First-principles data

When the aqueous cleavage of the Si-Si bond of Si(SiH3)(OH)2-SiH3 (a cluster model of silicon) by acid hydrolysis with H3O⁺ (3 further explicit waters, etchant at 1 mol/L, direct path with no adduct) is calculated with ωB97M-V/C-PCM//B3LYP-D4 (remark: this method missed its lab check; probably too high, as the hydronium must stay beside the bond), the maximum Gibbs energy rise from the reactants or any minimum to a later transition state at 25 °C is 155.9 kJ/mol and the log10 of the pseudo-first-order Eyring rate constant per bond in s⁻¹ at 25 °C and 1 mol/L etchant is -14.5.
We ran DLPNO-CCSD(T)/CBS//B3LYP-D4 plus ωB97M-V/SMD solvation on F⁻ attack on a MoO2(OH)-OMoO2OH cluster representing MoO3 with Mo–O bond rupture in aqueous medium (3 extra explicit H2O, [etchant] = 1 M, incoming ligand coordinates to the metal first) (remark: this method missed its lab check; the vibrations don't confirm a saddle; the metal has fewer neighbors than in many solids, so may react far more easily than its film; the metal may hold too few waters; ωB97M-V's barriers on metals are below measured ones; forms with a further bridge, which can be much lower, were left out) and found that its maximum Gibbs energy rise from the reactants or any minimum to a later transition state at 25 °C is 41.7 kJ/mol and its log10 of the pseudo-first-order Eyring rate constant per bond in s⁻¹ at 25 °C and 1 mol/L etchant is 5.5.
We ran r2SCAN-D4/SMD//B3LYP-D4 on the splitting of the Si–Br bond in Si(SiH3)3–Br (a cluster mimicking Si after halogen-based etching) on reaction with H3PO4 under aqueous conditions (extra explicit waters: 3, etchant: 1 M, mechanism: associative) (remark: this method missed its lab check; rough, as its top isn't a saddle) and found that its maximum Gibbs energy rise from the reactants or any minimum to a later transition state at 25 °C is 50.7 kJ/mol and its log10 of the pseudo-first-order Eyring rate constant per bond in s⁻¹ at 25 °C and 1 mol/L etchant is 3.9.
When oxidation by aqueous H2O2 of the Ge–H bond in SiGe modeled as a Ge(SiH3)2F–H cluster (3 further explicit waters, etchant at 1 mol/L, a second alternative to the lowest path found, multistep oxidation) is calculated with ωB97M-V/SMD//B3LYP-D4 (remark: this method missed its lab check; rough, as a constrained structure stands in for a saddle; a closed shell was kept, though an open one is lower; probably too high, as this functional overestimates saddles with a long O-O bond; ωB97M-V's barriers for Ge and SiGe are far above those from measured etch rates), the maximum Gibbs energy rise from the reactants or any minimum to a later transition state at 25 °C is 167.5 kJ/mol.
When the aqueous cleavage of the Si-O bond of Si(OH)F2-OH by OH⁻ (3 additional explicit water molecules, 1 M etchant, associative pathway, not the lowest path found) is calculated with ωB97M-V/C-PCM//B3LYP-D4 (remark: this method missed its lab check), the maximum Gibbs energy rise from the reactants or any minimum to a later transition state at 25 °C is 73.0 kJ/mol.
We ran r2SCAN-D4/SMD//B3LYP-D4 on the aqueous cleavage of the Ga-O bond of Ga(OH)2(H2O)-OGa(OH)2(H2O) (a cluster model of Ga2O3) by HO2⁻ (keeping its O-O bond) (3 further explicit waters, etchant at 1 mol/L, an alternative to the lowest path found, a path on which the metal first binds the new group) (remark: this method missed its lab check; the metal has fewer neighbors than in many solids, so may react far more easily than its film; the metal may hold too few waters; ωB97M-V's barriers on metals are below measured ones; forms with a further bridge, which can be much lower, were left out) and found that its maximum Gibbs energy rise from the reactants or any minimum to a later transition state at 25 °C is 35.2 kJ/mol.
When the aqueous cleavage of the Si-O bond of Si(OH)2(O⁻)-OSiH3 (a cluster model of SiO2 in an alkali) by H3PO4 (extra explicit waters: 3, etchant: 1 M, mechanism: associative) is calculated with ωB97M-V/SMD//B3LYP-D4 (remark: this method missed its lab check), the maximum Gibbs energy rise from the reactants or any minimum to a later transition state at 25 °C is 64.1 kJ/mol and the log10 of the pseudo-first-order Eyring rate constant per bond in s⁻¹ at 25 °C and 1 mol/L etchant is 1.6.
We ran r2SCAN-D4/SMD//B3LYP-D4 on the oxidation of the Ga–P bond in GaP (modeled as the cluster Ga(OH)2(H2O)-PH2) by H2O2 together with H3O⁺ in water (stepwise oxidation by 1 molar preassociated etchant with 3 added explicit waters) (remark: this method missed its lab check; the metal has fewer neighbors than in many solids, so may react far more easily than its film; the metal may hold too few waters; ωB97M-V's barriers on metals are below measured ones) and found that its maximum Gibbs energy rise from the reactants or any minimum to a later transition state at 25 °C is 54.1 kJ/mol and its base-10 logarithm of the per-bond Eyring rate in s⁻¹ at 25 °C and a pre-associated etchant concentration of 1 mol L⁻¹ is 3.3.